DFT results

## VPd$_2$Ag (No. 123)
PET-OMAD-S (machine-learned potential) results
bulk modulus B$_0$: 169 GPa

## TiIrPtNi (No. 47)
RPA@PBEsol results
remark: doubtful: it includes the strain energy of another functional's geometry
formation enthalpy: -0.72 eV atom⁻¹

## Hf$_2$TiS$_6$ (No. 164)
rVV10 results
formation enthalpy: -1.59 eV atom⁻¹

## Zn$_7$Se$_2$Te$_5$ (No. 12)
MACE-MPA-0 (machine-learned potential) results
min. optical phonon freq. at Γ (imag. as negative): -75.00 cm⁻¹

## TaTiCrRu (No. 99)
DFT-r2SCAN results
formation enthalpy: -0.35 eV atom⁻¹

## K2GaInO4 (P2/m)
MACE-MPA-0+D3(BJ) (machine-learned potential) results
formation enthalpy: -1.86 eV atom⁻¹

## trigonal BaSi$_2$, +1.5% biaxial strain in the (10-10) plane
DFT-HSE06 results
min. optical phonon freq. at Γ (imag. as negative): 133.4 cm⁻¹

## NiCuP$_2$ (No. 164)
MS2 results
remark: doubtful: it includes the strain energy of another functional's geometry
formation enthalpy: -0.11 eV atom⁻¹

## rhombohedral AuCrS2 (#166)
DFT-HSE06 results
maximum atom-resolved spin moment: 2.967 μ_B

## SrSnP2O8 (C2/m)
DFT-PBEsol results
conduction-band effective mass: 0.64 m_e

## WGe$_2$ (No. 139), -0.75% uniaxial strain along [100]
DFT-HSE06 results
cell volume per atom: 14.9 Å^3/atom

## Cd$_2$Zn$_4$SeS$_5$ (No. 1), +3% uniaxial strain along [001]
Stillinger-Weber (force field) results
cell volume per atom: 22.2 Å^3/atom

## Ba$_2$AlNbO$_6$ (No. 225)
DFT-HSE06 results
bulk modulus B$_0$: 176 GPa

## MgSiP$_2$O$_8$ (No. 12)
PET-OMAD-S (machine-learned potential) results
bulk modulus B$_0$: 97 GPa

## BaLa$_2$YRu (No. 123)
TPSS results
computed band gap: 0.00 eV

## HfTi3C2N2 (I4/mmm)
vdW-DF results
cell volume per atom: 10.9 Å^3/atom

## Zr$_2$RuSi$_2$ (No. 71), +1% uniaxial strain along [001]
DFT-PBEsol results
cell volume per atom: 16.5 Å^3/atom

## B$_3$P$_2$Sb (No. 44), at 2 GPa
DFT-r2SCAN results
cell volume per atom: 13.3 Å^3/atom

## BiSb$_3$S$_4$Te$_2$ (No. 8), +2% uniaxial strain along [010]
rVV10 results
ΔE vs. the undeformed cell: 2.234 meV atom⁻¹
uniaxial stress (tension positive): 1.250 GPa

## Na2Li2ZrO4 (C2/m)
PET-OMat-S (machine-learned potential) results
remark: without LO-TO splitting
highest Γ-point phonon frequency: 608 cm⁻¹

## V2S5 (P21/m), +1% biaxial strain in the (001) plane, other dimensions held
rVV10 results
remark: without LO-TO splitting
highest Γ-point phonon frequency: 529 cm⁻¹

## RbKAgTiOF5 (Imm2)
DFT-HSE06 results
computed direct gap E$_g$,dir: 4.682 eV

## In$_2$Al$_2$PSb$_3$ (No. 160)
DFT-PBEsol results
cell volume per atom: 29.4 Å^3/atom

## Zn2SiO4 (I-42m)
DFT-r2SCAN results
conduction-band effective mass: 0.37 m_e